Simulation summary

r2SCAN+rVV10 run on amorphous Al2O3 with 7.2 F per nm², ligand transfer F* + AlCl(CH3)2 → CH3* + AlFCl(CH3), which hands CH3 to a top Al atom (originally bonded to 2 O and 2 F), 1.11 nm² cell (remark: one patch of a glass that a learned potential made; the surface is metastable, as it has a lower form) finished: r(C-Al) at the TS, bond formed = 1.98 Å, r(Al-F) at the TS, bond formed = 1.69 Å, interatomic Al-C distance in the activated complex (bond cleaved by the reaction) = 2.81 Å, interatomic F-Al distance in the activated complex (bond cleaved by the reaction) = 1.97 Å, lower bound for the TS imaginary mode (magnitude) = 101 1/cm